C_O close to the interface of the a-SiO2/a-InGaZnO4 heterostructure, model no. 2, 2.0 angstroms inside the InGaZnO4 (amorphous) from interface 1; DFT (r2SCAN) (remark: one site in one model; a metastable level in HSE06; the glass itself may hold the carrier; a nearby site is lower; a lower state of another sort isn't counted; includes a wider rearrangement of the stack; the same calculation in HSE06 missed its lab check); ε(+2/+1) − E_VBM, a-InGaZnO4 1.37 eV
O vacancy with 2 N in place of 2 O beside it near the interface of amorphous Al2O3 on amorphous InGaZnO4, 0.6 angstroms inside the Al2O3 (amorphous) from interface 1; DFT (r2SCAN) (remark: one site in one model; a metastable level in HSE06; includes a wider rearrangement of the stack; the same calculation in HSE06 missed its lab check); ε(+3/+2) − E_VBM, a-InGaZnO4 0.39 eV; ε(+2/+1) − E_VBM, a-InGaZnO4 0.72 eV; ε(+1/0) − E_VBM, a-InGaZnO4 0.96 eV